Q: What does r²SCAN+rVV10 give for the band of the antisymmetric C-H stretch of CH3 bonded to In (4 modes per cell) at the reacting site after the step O-H* + InMe3 → O-InMe2* + CH4 on alpha-cristobalite SiO2 (101) surface carrying 4.9 × 10¹⁴ single silanols/cm² (simulation cell of 1.6 nm²) (remark: the product may have lower forms)?
A: The average interatomic distance in the bonds that stretch is 1.091 Å and the Cartesian interatomic force constant along the bond is 30.9 eV/Å².